Simulation summary

compound; space group; system; functional; work function φ [eV]
WMoGe2Si2; C2/m, monoclinic; (1 0 0) facet, 12.1 Å thin film; PBE; 4.47
Au2In3Sn; R-3m, rhombohedral; (10-11) facet, 12.0 Å thin film; r2SCAN; 4.21